First-principles data

- TaMoS2Se2 (P3m1), I substituting for Se (site 1 of 4), 1 in 12: HSE06+D3(BJ) average DOS within approximately ±0.4 eV of the Fermi level 0.358 states/eV per atom